Calculated properties

ZnMg<sub>4</sub>S<sub>3</sub>Se<sub>2</sub> [Cm]
functional: HSE
mass density: 2.946 g cm⁻³
average nearest-neighbor distance: 2.440 Å
lattice parameter a: 13.45 Å
unit-cell parameter b: 4.042 Å
cell length c: 9.955 Å
β (conventional cell): 119.8 deg

HfV2Al3In [Fmm2]
functional: r²SCAN
mass density: 6.883 g cm⁻³
average nearest-neighbor distance: 2.638 Å
lattice parameter a: 5.189 Å
unit-cell parameter b: 9.486 Å
cell length c: 9.334 Å
mean separation ⟨d⟩ between indium and its 9 closest neighbors: 2.769 Å

PbSiO<sub>4</sub> [Cmmm]
functional: r²SCAN
mass density: 7.732 g cm⁻³
average nearest-neighbor distance: 1.850 Å
lattice parameter a: 6.433 Å
unit-cell parameter b: 6.609 Å
cell length c: 3.023 Å
⟨d⟩ from the Pb site to its 6 NNs: 2.135 Å

BeS [P-3m1]
functional: HSE06+D3
mass density: 2.161 g cm⁻³
average nearest-neighbor distance: 2.076 Å
lattice parameter a: 3.443 Å
cell length c: 6.148 Å
⟨d⟩ from the S site to its 4 NNs: 2.102 Å
lab value: BeS (cubic, F-43m): density = 2.36 g/cm³ (298 K)

Al<sub>5</sub>AsSb<sub>4</sub> [I-4m2]
functional: r²SCAN
mass density: 4.123 g cm⁻³
average nearest-neighbor distance: 2.620 Å
lattice parameter a: 4.302 Å
cell length c: 30.34 Å
⟨d⟩ from the Al site to its 4 NNs: 2.633 Å

Eu3Mg2Cu2P4 [P-3m1]
functional: GGA-PBEsol
mass density: 5.796 g cm⁻³
average nearest-neighbor distance: 2.588 Å
lattice parameter a: 4.095 Å
cell length c: 14.90 Å
mean distance between the Eu site and its first-shell neighbors: 3.048 Å

NbMg<sub>4</sub>S<sub>4</sub>O [Cm]
functional: r²SCAN
mass density: 3.497 g cm⁻³
average nearest-neighbor distance: 2.340 Å
lattice parameter a: 11.27 Å
unit-cell parameter b: 4.951 Å
cell length c: 7.971 Å
β (conventional cell): 134.4 deg

NiAsTe [P3m1]
functional: rVV10
mass density: 6.874 g cm⁻³
average nearest-neighbor distance: 2.489 Å
lattice parameter a: 3.808 Å
cell length c: 5.024 Å
⟨d⟩ from the As site to its 3 NNs: 2.442 Å

VHfSe<sub>2</sub>Te<sub>2</sub> [P-6m2]
functional: rVV10
mass density: 6.879 g cm⁻³
average nearest-neighbor distance: 2.748 Å
lattice parameter a: 3.647 Å
cell length c: 13.47 Å
⟨d⟩ from the V site to its 6 NNs: 2.607 Å

SnNiPd [P4/nmm]
functional: r²SCAN
mass density: 9.884 g cm⁻³
average nearest-neighbor distance: 2.580 Å
lattice parameter a: 3.821 Å
cell length c: 6.532 Å
⟨d⟩ from the Sn site to its 9 NNs: 2.648 Å

ZnBeLi<sub>2</sub>Sb<sub>2</sub> [P-4m2]
functional: r²SCAN
mass density: 4.643 g cm⁻³
average nearest-neighbor distance: 2.666 Å
lattice parameter a: 4.379 Å
cell length c: 6.188 Å
⟨d⟩ from the Be site to its 4 NNs: 2.634 Å

Cu<sub>2</sub>CaP [I-4m2]
functional: GGA-PBEsol
mass density: 4.651 g cm⁻³
average nearest-neighbor distance: 2.410 Å
lattice parameter a: 4.049 Å
cell length c: 8.629 Å
⟨d⟩ from the Cu site to its 2 NNs: 2.227 Å

SrHgO2 [P63/mmc]
functional: r²SCAN
mass density: 6.575 g cm⁻³
lattice parameter a: 3.834 Å
cell length c: 12.71 Å
⟨d⟩ from the Sr site to its 6 NNs: 2.524 Å

Na2KPdCl5F [Cm]
functional: r²SCAN
mass density: 2.692 g cm⁻³
average nearest-neighbor distance: 2.353 Å
lattice parameter a: 8.628 Å
unit-cell parameter b: 10.44 Å
cell length c: 5.805 Å
β (conventional cell): 113.8 deg

SnRhV [F-43m]
functional: r²SCAN
mass density: 8.295 g cm⁻³
average nearest-neighbor distance: 2.607 Å
lattice parameter a: 6.021 Å
⟨d⟩ from the V site to its 4 NNs: 2.607 Å

As<sub>4</sub>Te<sub>3</sub>SeCl<sub>4</sub> [P1]
functional: rVV10
mass density: 4.559 g cm⁻³
average nearest-neighbor distance: 2.729 Å
lattice parameter a: 7.189 Å
unit-cell parameter b: 7.500 Å
cell length c: 7.814 Å
mean separation ⟨d⟩ between selenium and its 3 closest neighbors: 2.626 Å

Be<sub>4</sub>Na<sub>4</sub>As<sub>3</sub>P [I4mm]
functional: r²SCAN
mass density: 3.151 g cm⁻³
average nearest-neighbor distance: 2.504 Å
lattice parameter a: 5.453 Å
cell length c: 13.60 Å
mean separation ⟨d⟩ between phosphorus and its 4 closest neighbors: 2.259 Å
mean separation ⟨d⟩ between arsenic and its 4 closest neighbors: 2.354 Å

ZnAgPtPd [I4/mmm]
functional: r²SCAN
mass density: 13.08 g cm⁻³
average nearest-neighbor distance: 2.659 Å
lattice parameter a: 4.121 Å
cell length c: 14.20 Å
⟨d⟩ from the Zn site to its 12 NNs: 2.705 Å

ZnCdNa<sub>2</sub>P<sub>2</sub> [P-6m2]
functional: HSE
mass density: 3.632 g cm⁻³
average nearest-neighbor distance: 2.693 Å
lattice parameter a: 4.216 Å
cell length c: 8.484 Å
⟨d⟩ from the Na site to its 12 NNs: 3.229 Å

CuAu2Ag6Sn3 [C2/m]
functional: GGA-PBEsol
mass density: 11.36 g cm⁻³
average nearest-neighbor distance: 2.861 Å
lattice parameter a: 10.28 Å
unit-cell parameter b: 5.787 Å
cell length c: 7.185 Å
β (conventional cell): 92.31 deg

Pd<sub>4</sub>La<sub>2</sub>Mg<sub>3</sub>Li [C222]
functional: r²SCAN
mass density: 6.191 g cm⁻³
average nearest-neighbor distance: 2.801 Å
lattice parameter a: 5.792 Å
unit-cell parameter b: 12.54 Å
cell length c: 5.786 Å
mean separation ⟨d⟩ between magnesium and its 8 closest neighbors: 2.801 Å

Ge<sub>2</sub>CSi<sub>5</sub> [I-4]
functional: HSE
mass density: 3.516 g cm⁻³
average nearest-neighbor distance: 2.103 Å
lattice parameter a: 5.223 Å
cell length c: 10.31 Å
mean separation ⟨d⟩ between germanium and its 4 closest neighbors: 2.402 Å
mean separation ⟨d⟩ between carbon and its 4 closest neighbors: 1.940 Å

AlGa<sub>3</sub>BAs<sub>5</sub> [R3m]
functional: r²SCAN
mass density: 4.911 g cm⁻³
average nearest-neighbor distance: 2.339 Å
lattice parameter a: 3.895 Å
cell length c: 48.00 Å
mean distance between the As site and its first-shell neighbors: 2.387 Å

SrBaGe<sub>4</sub>Sb<sub>4</sub> [P2/m]
functional: r2SCAN+rVV10
mass density: 5.748 g cm⁻³
average nearest-neighbor distance: 2.901 Å
lattice parameter a: 7.407 Å
unit-cell parameter b: 4.285 Å
cell length c: 9.448 Å
β (conventional cell): 105.1 deg

RuMnCo<sub>2</sub>Sc<sub>2</sub>Ge<sub>4</sub> [C222]
functional: r²SCAN
remark: not the ground state
mass density: 6.938 g cm⁻³
average nearest-neighbor distance: 2.489 Å
lattice parameter a: 5.541 Å
unit-cell parameter b: 10.24 Å
cell length c: 5.519 Å
⟨d⟩ from the Ru site to its 4 NNs: 2.358 Å

AlNiRuTi [F-43m]
functional: GGA-PBEsol
mass density: 7.449 g cm⁻³
average nearest-neighbor distance: 2.571 Å
lattice parameter a: 5.936 Å
⟨d⟩ from the Ti site to its 8 NNs: 2.571 Å

InP [P-6m2]
functional: r²SCAN
mass density: 5.610 g cm⁻³
average nearest-neighbor distance: 2.789 Å
lattice parameter a: 3.822 Å
cell length c: 3.412 Å
minimum nearest-neighbour distance for In: 2.789 Å
lab value: InP (cubic -43m, F-43m): density = 4787 kg/m³, or 4.787 g/cm³

RbNaTl2BrCl3 [Pm]
functional: r²SCAN
mass density: 4.435 g cm⁻³
average nearest-neighbor distance: 2.994 Å
lattice parameter a: 7.939 Å
unit-cell parameter b: 4.404 Å
cell length c: 8.043 Å
β (conventional cell): 110.5 deg

W<sub>3</sub>As<sub>4</sub> [I4/mmm]
functional: GGA-PBEsol
mass density: 12.81 g cm⁻³
average nearest-neighbor distance: 2.612 Å
lattice parameter a: 3.266 Å
cell length c: 20.68 Å
mean distance between the As site and its first-shell neighbors: 2.881 Å

GaAlZn<sub>2</sub>Ag<sub>2</sub>Se<sub>6</sub> [P1]
functional: HSE
mass density: 5.202 g cm⁻³
average nearest-neighbor distance: 2.441 Å
lattice parameter a: 7.096 Å
unit-cell parameter b: 7.100 Å
cell length c: 7.177 Å
⟨d⟩ from the Se site to its 4 NNs: 2.517 Å

Bi<sub>2</sub>SrLi<sub>4</sub> [R-3m]
functional: GGA-PBEsol
mass density: 5.316 g cm⁻³
average nearest-neighbor distance: 2.899 Å
lattice parameter a: 4.770 Å
cell length c: 25.36 Å
⟨d⟩ from the Bi site to its 7 NNs: 2.911 Å

Hf<sub>4</sub>S<sub>3</sub>Se<sub>2</sub>Te<sub>3</sub> [P3m1]
functional: r2SCAN+rVV10
mass density: 7.191 g cm⁻³
average nearest-neighbor distance: 2.705 Å
lattice parameter a: 3.683 Å
cell length c: 26.56 Å
⟨d⟩ from the Hf site to its 6 NNs: 2.721 Å